DFT results

formula	symmetry	system	method	remark	result
tetragonal LiZnPO4 (lithium zinc orthophosphate)	I-4	(100) slab, t_film = 7.1 Å	hybrid DFT (HSE06)	-	ionization energy 8.80 eV
tetragonal Nb2Zr2CN	P4mm	point defect C_N×, 24-atom simulation cell	hybrid DFT (HSE06)	-	DOS within ~0.4 eV of EF 0.455 states/eV per atom
monoclinic HgCd3Se4	Pm	point defect Cd_i×, -1.2% biaxial strain in the (100) plane (hexagonal {0001}), 32-atom supercell	HSE06@PBE	doubtful: a label or description may not fit the structure that was computed	computed width of the largest electronic gap close to EF 1.169 eV; computed gap between the highest occupied and lowest unoccupied levels 1.169 eV
Hf4ZrBN4	I4/m	-	DFT-PBEsol	-	DOS within ~0.4 eV of EF 0.251 states/eV per atom; excess enthalpy over a mechanical mixture of I4/m Hf5BN4 and I4/m Zr5BN4 1.071 meV per atom